Nb3Cr3N [Fd-3m]; r2SCAN; number of 4d electrons per niobium atom in filled states 4.0; centre of gravity of the occupied Nb 4d states with respect to the Fermi energy -2.61 eV; number of 3d electrons per chromium atom in filled states 5.1; centre of gravity of the occupied Cr 3d states with respect to the Fermi energy -2.08 eV; number of 2p electrons per nitrogen atom in filled states 4.0; centre of gravity of the occupied N 2p states with respect to the Fermi energy -5.94 eV